At the Boltzmann transport with scattering in proportion to the density of states (r2SCAN's bands fitted to HSE06's, with spin-orbit coupling) level, PbTe (#166) (temperature: 600, bands: hse06, doping: 20) shows a thermoelectric power for 10²⁰ electrons/cm³ at 600 K assuming a relaxation time inversely proportional to the density of states of 5 μV/K and a Seebeck coefficient at 600 K and a hole concentration of 10²⁰ cm⁻³ (scattering rate proportional to the DOS) of -57 μV/K.